First-principles data

compound	space group	system	method	result
orthorhombic Pd$_{4}$ScLa$_{2}$Si$_{3}$	C222	-	SCAN+rVV10	density of states within about 0.4 eV of the Fermi level 0.604 states/eV per atom
orthorhombic EuLiPSe$_{4}$	Ama2	substitutional arsenic on the phosphorus site, 16.7% As-doped	r2SCAN	density of states within about 0.4 eV of the Fermi level 1.192 states/eV per atom; spin polarisation near the Fermi level 96.25 %; net spin moment of the cell 41.79 μB; largest spin moment on one atom 6.874 μB
Ir2CoGa4	R-3m	neutral Ir-on-Co antisite, 28-atom cell	r2SCAN	density of states within about 0.4 eV of the Fermi level 0.489 states/eV per atom
monoclinic Ti$_{3}$CN$_{2}$	P2$_{1}$/m	-	r2SCAN	density of states within about 0.4 eV of the Fermi level 0.350 states/eV per atom